With r2SCAN with HSE06 band edges, we obtain for the point defect v_Ag in AgGeSbO5 [C2/c] (remark: further charges may be stable) a ZPL (e⁻ capture at q = 0) of 1.06 eV, a Franck–Condon shift for electron capture at charge 0 of 0.71 eV, an average phonon energy for electron capture in charge state 0 of 57 meV, a Huang–Rhys factor (lower bound) for electron capture in the 0 charge state of 12.4 and a classical barrier for nonradiative electron capture in the 0 charge state of 0.04 eV.
Calculations on the point defect v_Se in Mo2WTe2Se4 [P3m1] (1a site at (0, 0, 0.39)) with r2SCAN+rVV10 with HSE06 band edges yield a ZPL energy for hole capture by the -1 charge state of 0.55 eV, a relaxation energy E_rel (hole capture, initial charge -1) of 0.10 eV, a mean phonon energy of the q → q + 1 hole-capture transition with q = -1 of 19 meV, a lower bound on the HR factor for hole capture at charge -1 of 5.1, a classical hole capture barrier (q = -1) of 0.52 eV and a peak photon energy emitted if hole capture by the -1 charge state is radiative of 0.45 eV.
Calculations on the point defect v_As in ordered AlSb0.125As0.875 [F-43m] (Wyckoff position 24g (0.5, 0.25, 0.25)) with r2SCAN with HSE06 band edges yield a ZPL energy for hole capture by the 0 charge state of 1.06 eV, a relaxation energy E_rel (hole capture, initial charge 0) of 0.37 eV, a mean phonon energy of the q → q + 1 hole-capture transition with q = 0 of 23 meV, a lower bound on the HR factor for hole capture at charge 0 of 16.3, a classical hole capture barrier (q = 0) of 0.32 eV and a peak photon energy emitted if hole capture by the 0 charge state is radiative of 0.69 eV.
With r2SCAN with HSE06 band edges, we obtain for the point defect Fe_i in wurtzite gallium nitride [P63mc] a ZPL energy for hole capture by the +1 charge state of 1.75 eV, a relaxation energy E_rel (hole capture, initial charge +1) of 0.56 eV, a mean phonon energy of the q → q + 1 hole-capture transition with q = +1 of 69 meV, a lower bound on the HR factor for hole capture at charge +1 of 8.1, a classical hole capture barrier (q = +1) of 0.64 eV and a peak photon energy emitted if hole capture by the +1 charge state is radiative of 1.19 eV.